First-principles data

Q: What does DFT-r2SCAN give for Ca2SnO2Se2 [C2/m]?
A: The frequency ω of the strongest infrared-active mode is 370 cm-1, the highest infrared intensity among the vibrational modes is 1037 km/mol, the IR intensity summed over all modes is 4316 km/mol and the maximum polar-mode LO frequency ωLO is 632 cm-1.